Computed values

A neutral Cd vacancy defect (site 3 of 5) in Cd5Zn3S7Se in No. 156 (48-atom supercell, elemental reference states) was studied in GGA-PBEsol, where its formation energy equals 3.7 eV.

A two-dimensional (2D) nanosheet of AsP3 in No. 6 (4 ML) was studied in HSE12 (remark: doubtful), where its workfunction equals 4.1 eV.

Bi substituting for Te (site 5 of 6) in HfMo3Se2Te6 in P3m1 (1 in 24) was studied in rev-vdW-DF2, where its density of states within about 0.4 eV of the Fermi energy equals 0.340 states/eV per atom.

Within GGA-PBEsol, a neutral Bi self-interstitial in calcium bismuth oxide (Ca5Bi3O12) in No. 189 (40-atom supercell, elemental reference states) is found to have a formation energy of -0.3 eV.

A (11-20)-oriented surface of intermetallic ScZr2Rh4Zn in No. 166 (d_slab = 9.0 Å) was studied in GGA-PBEsol, where its density of states within about 0.2 eV of the Fermi energy equals 0.563 states/eV per atom.

A (0 1 0)-oriented surface of intermetallic MnFe2Ga in No. 71 (d_slab = 10.0 Å) was studied in HSE, where its magnetic moment equals 2.4 μB/atom.

Within r²SCAN+rVV10, a neutral Ru-on-Co antisite defect in ruthenium cobalt gallium silicide (RuCoGaSi) in No. 216 (simulation box of 32 atoms) is found to have a density of states within about 0.4 eV of the Fermi energy of 0.350 states/eV per atom.

A (001) film of YAl (about 11 Å thick, with Si for the outermost Al) was studied in r²SCAN, where its density of states within about 0.2 eV of the Fermi energy equals 0.800 states/eV per atom.

Within GGA-PBEsol, Cu2Co2Cl6IBr in No. 1 is found to have a density of states within about 0.4 eV of the Fermi energy of 0.697 states/eV per atom, a Hill shear modulus of 5.27 GPa, an aggregate Young's modulus Y (VRH) of 12.58 GPa, an ω_max(Γ) of the simulation cell of 348.8 cm⁻¹, a highest spin magnetic moment among all atomic sites of 2.493 Bohr magnetons and an alloy formation enthalpy from the P1 parent compounds CuCoCl3I and CuCoCl3Br of 0.184 meV atom⁻¹.

Within GGA-PBEsol, a (0001)-oriented surface of intermetallic AgCu8 in No. 148 (d_slab = 6.3 Å) is found to have a workfunction of 4.9 eV.

Within HSE, a S-for-Se substitution (site 1 of 3) in a sheet of GaSe (gallium(II) selenide) (1 of 18 replaced) is found to have a CBM depth below vacuum of 3.3 eV.

intermetallic Sc5Bi in No. 65 was studied in r²SCAN, where its lattice parameter along the a axis equals 4.453 Å, its lattice parameter b equals 14.40 Å, its unit-cell parameter c equals 4.539 Å, its density ρ equals 4.951 g/cm3, its average distance from each atom to its closest neighbor equals 3.161 Å and its shortest interatomic distance equals 3.121 Å.

A (0 1 0)-oriented surface of MgY3Pd2CuAl2 in No. 38 (d_slab = 18.5 Å) was studied in HSE (remark: doubtful: it includes the strain energy of another functional's geometry), where its surface energy per unit area equals 1.5 J/m².

A (1 1 0)-oriented surface of nickel bismuth oxide (NiBiO4) in No. 109 (d_slab = 9.5 Å) was studied in HSE, where its valence band maximum below the vacuum level equals 7.8 eV.

Within HSE, a two-dimensional (2D) nanosheet of NbWS3Se is found to have a density of states within about 0.4 eV of the Fermi energy of 0.289 states/eV per atom.

A neutral Ni-on-Ga antisite defect (4-fold site) in intermetallic SrPtNiGa2 in No. 129 (30-atom supercell, elemental reference states) was studied in GGA-PBEsol, where its formation energy equals 1.4 eV.

Within DFT-LDA, the (101) surface of Mg2Sc2Ir4B in I4/mmm (18.7 Å film) is found to have a workfunction of 4.3 eV.

A neutral Se-on-Pd antisite defect in palladium selenide (Pd2Se3) in No. 167 (simulation box of 30 atoms) was studied in DFT-LDA, where its density of states within about 0.4 eV of the Fermi energy equals 0.517 states/eV per atom.

WMo3S2Se6 in No. 6 was studied in rVV10, where its calculated max. energy gap near EF equals 0.802 eV and its calculated gap between the highest occupied and lowest unoccupied levels equals 0.802 eV.

ordered BaS0.2Se0.8 in No. 71 was studied in GAM, where its directionally averaged hole effective mass (harmonic mean) equals 0.555 mₑ.

A (1 0 0)-oriented surface of barium ruthenium zinc phosphide (BaRuZnP) in No. 129 (d_slab = 4.0 Å) was studied in r²SCAN+SOC (remark: doubtful: it includes the strain energy of another functional's geometry), where its surface energy per unit area equals 1.0 J/m².

Within GGA-PBEsol, a (0 0 1)-oriented surface of cerium scandium antimonide (CeScSb) in No. 139 (d_slab = 8.1 Å) is found to have an average distance from each atom to its closest neighbor of 3.080 Å, a z_max − z_min of the slab's atomic positions of 5.418 Å and a shortest interatomic distance of 3.032 Å.

A (0 0 1)-oriented surface of titanium ruthenium oxide (TiRuO4) in No. 14 (d_slab = 7.3 Å) was studied in GGA-PBEsol, where its density of states within about 0.2 eV of the Fermi energy equals 0.539 states/eV per atom.

intermetallic Sr2MgBi2 in No. 36 was studied in optPBE-vdW, where its calculated energy band gap equals 0.6 eV.

Within SevenNet-0 (machine-learned potential), a neutral interstitial O atom in Cd3HgSe2Te2 in No. 38 (32-atom supercell, elemental reference states) is found to have a formation energy of -0.3 eV.

A (1 0 0)-oriented surface of intermetallic NbMo4 in No. 87 (d_slab = 10.6 Å) was studied in HSE, where its density of states within about 0.2 eV of the Fermi energy equals 0.703 states/eV per atom.

Within HSE, a (0 0 1)-oriented surface of cesium vanadium selenide (CsVSe2) in No. 15 (d_slab = 10.6 Å) (remark: doubtful: this k-mesh is coarse for a metal) is found to have a valence band maximum below the vacuum level of 4.7 eV.

cesium magnesium thallium telluride (CsMgTlTe2) in No. 12 was studied in PET-MAD-S 1.6+D3(BJ) (machine-learned potential), where its K0 equals 17 GPa.

A Co-for-Rh substitution (site 2 of 2) in barium rhodium silicide (BaRh2Si2) in No. 14 (Co doping level: 12.5%) was studied in GGA-PBEsol, where its density of states within about 0.4 eV of the Fermi energy equals 0.351 states/eV per atom.

A (1 0 0)-oriented surface of barium lanthanum oxide (Ba3LaO4) in No. 139 (d_slab = 8.0 Å) was studied in r²SCAN, where its workfunction equals 2.5 eV.

Within mBEEF, a Bi-for-Te substitution (next to 2 Ba, 1 Ca and 3 Sr) in barium strontium calcium telluride (BaSr2CaTe4) in No. 10 (1 of 16 replaced) (remark: doubtful: it includes the strain energy of another functional's geometry) is found to have a ΔE_sub of 3.1 eV.

A neutral Sn vacancy in MgSn2O3 in Pmmn (24-atom cell, from the pure elements) was studied in r²SCAN+D3(BJ) (remark: doubtful), where its formation energy equals 2.3 eV.